Calculated properties

[r²SCAN] (001)-oriented CoOs₂As₆ surface (#2), spin-restricted: E_surf = 1.30 J m-2
[r²SCAN+rVV10] (NO)(B₂F₇) (#1), (010) facet: E_surf = 0.21 J m-2
[r²SCAN] Cu2B2SeS3 (C2), (30-1) surface: E_surf = 0.41 J m-2
[r²SCAN] (130)-oriented Ti₂NbC₂N surface (#71): E_surf = 1.67 J m-2
[r²SCAN] (110)-oriented Sm₂Au₉Al₃ surface (#15): E_surf = 1.04 J m-2
[r²SCAN] (211)-oriented tungsten dinitride surface (#227) (remark: may be polar): E_surf = 1.43 J m-2
[r²SCAN] (001)-oriented Mg₃₀CdZnO₃₂ surface (#123): E_surf = 0.99 J m-2
[r²SCAN] (100)-oriented Li₂NiIr₂Zn surface (#38), spin-restricted: E_surf = 1.23 J m-2
[r²SCAN] (110)-oriented Ca₆CSb₂O surface (#225): E_surf = 0.86 J m-2
[r²SCAN] Cu7Ag (Pmmm), (001) surface: E_surf = 1.36 J m-2
[r²SCAN] (10-2)-oriented Li₂Ti₅N₇ surface (#12): E_surf = 1.14 J m-2
[r²SCAN] (20-21)-oriented ScTi₂Ru₃ surface (#164): E_surf = 2.73 J m-2
[r²SCAN+rVV10] (0001)-oriented hexagonal germanium(II) selenide surface: E_surf = 0.15 J m-2
[r²SCAN] ScCd2 (P6222), (0001) surface: E_surf = 0.61 J m-2
[r²SCAN] (11-21)-oriented BaMg₃Zn₂ surface (#191): E_surf = 0.67 J m-2
[r²SCAN] (001)-oriented Co₅B₁₆ surface (#51), spin-restricted: E_surf = 2.62 J m-2
[r²SCAN+rVV10] (0001)-oriented MgGa₂Se₂Br₂ surface (#166): E_surf = 0.11 J m-2
[r²SCAN] (211)-oriented dihafnium nitride surface (#136): E_surf = 2.43 J m-2
[r²SCAN] (100)-oriented GdYH₂O₂ surface (#115): E_surf = 1.09 J m-2
[r²SCAN] HgGa2SiSb4 (I-42m), (102) surface: E_surf = 0.50 J m-2
[r²SCAN+rVV10] (120)-oriented Ag₃AsSe₄ surface (#31) (remark: perhaps lowered by a distortion): E_surf = 0.33 J m-2
[r²SCAN+rVV10] (010)-oriented K₅InSe₄ surface (#31): E_surf = 0.22 J m-2
[r²SCAN+rVV10] (110)-oriented zinc(II) bromide surface (#72): E_surf = 0.10 J m-2
[r²SCAN+rVV10] (01-12)-oriented CsK₈Br surface (#156): E_surf = 0.14 J m-2
[r²SCAN] (0001)-oriented Na₄Cl surface (#166): E_surf = 0.24 J m-2
[r²SCAN+rVV10] BiGaSe2 (R-3m), (11-23) surface (remark: perhaps lowered by a distortion): E_surf = 0.33 J m-2
[r²SCAN+rVV10] (130)-oriented Cs₂RbBiTe₃ surface (#62): E_surf = 0.26 J m-2
[r²SCAN] (110)-oriented PbLa₂Se₄ surface (#122): E_surf = 0.55 J m-2
[r²SCAN] (110)-oriented ErPt₂ surface (#227): E_surf = 1.54 J m-2
[r²SCAN+rVV10] (10-11)-oriented NaLiTe₆ surface (#156): E_surf = 0.30 J m-2
[r²SCAN] (10-11)-oriented Ba₂SnWO₆ surface (#148) (remark: may be polar): E_surf = 0.49 J m-2
[r²SCAN] (100)-oriented CsBa₂SiO₄F surface (#140): E_surf = 0.56 J m-2